orthorhombic Zr6NbZn5 [Immm] was studied in r²SCAN, where its formation enthalpy equals -0.24 eV/atom.
trigonal Cs3KNa2As2 [P3m1] was studied in r2SCAN+rVV10, where its formation enthalpy equals -0.49 eV/atom.
Within r2SCAN+rVV10, monoclinic Sc3Bi2Se [C2/m] is found to have a formation enthalpy of -1.15 eV/atom.
rhombohedral BiCrTe2 [R-3m] was studied in r2SCAN+rVV10, where its formation enthalpy equals -0.24 eV/atom.
orthorhombic La3Pd2Zn2Si4 [Immm] was studied in r²SCAN, where its formation enthalpy equals -0.81 eV/atom.
Within r²SCAN, VFe3Co2 [C2/m] is found to have a formation enthalpy of -0.10 eV/atom.
monoclinic U3Ta2NbC6 [C2/m] was studied in r²SCAN, where its formation enthalpy equals -0.58 eV/atom.
Within r2SCAN+rVV10, tetragonal Rb2RuCl5 [P4/mmm] is found to have a formation enthalpy of -1.57 eV/atom.
Within r²SCAN, monoclinic CaAuIn3 [P21/m] is found to have a formation enthalpy of -0.47 eV/atom.
Within r²SCAN, orthorhombic V12CuGe3 [Pmmm] is found to have a formation enthalpy of -0.27 eV/atom.
orthorhombic Th3Ni4Si4 [Immm] was studied in r²SCAN, where its formation enthalpy equals -0.86 eV/atom.
Within r2SCAN+rVV10, C8H16CuIN2 [C2221] is found to have a formation enthalpy of -0.15 eV/atom.
Within r2SCAN+rVV10, rhombohedral AgInTeSe [R3m] is found to have a formation enthalpy of -0.31 eV/atom.
tetragonal MgPd5Au2 [I4/mmm] was studied in r²SCAN, where its formation enthalpy equals -0.32 eV/atom.
Within r²SCAN, orthorhombic Li2YbNb2O7 [Imm2] is found to have a formation enthalpy of -2.89 eV/atom.
Within r²SCAN, orthorhombic ordered Zr0.5Ti0.5Si2 [Amm2] is found to have a formation enthalpy of -0.59 eV/atom.